First-principles data

BeGeLi2S4 (space group Pc), temperature: 300; DFT (r2SCAN); phonon thermal conductivity κ_ph in the direction where it is highest, from the Boltzmann equation with r2SCAN at 300 K: 12.49 W m-1 K-1; mean κ_lat at 300 K with no phonon–isotope scattering (r2SCAN phonon BTE): 12.45 W m-1 K-1; relative weight of four-phonon processes in the scattering of heat-conducting phonons at 300 K (r2SCAN Boltzmann transport): 8.2 %; phonon mean free path at 50% cumulative lattice thermal conductivity at 300 K (BTE, r2SCAN): 127.8 nm; κ_lat along the a axis at 300 K from the phonon Boltzmann equation in r2SCAN: 12.48 W m-1 K-1; r2SCAN lattice thermal conductivity κ_L in the b direction at 300 K from the phonon Boltzmann equation: 11.79 W m-1 K-1